First-principles data

monoclinic Ge6Si3C (space group No. 8)
functional: PBE
remark: doubtful: it includes the strain energy of another functional's geometry
ΔE_mix vs. Cm Ge3Si2 and Cm Ge3C2: 46.75 meV/atom